Simulation summary

Crystal & Symmetry & System & Method & Result \\
\hline
Pb$_2$Si$_4$C$_3$Ge$_3$ & P3m1, #156 & P = 0.5 GPa & optB88-vdW & D(E) averaged from about 0.4 eV below to about 0.4 eV above E$_F$ 0.194 states/eV per atom \\
TaSnPtS6 & P3m1 & -3% uniaxial strain along [1-100] & PBEsol+SOC & computed energy gap 0.0 eV \\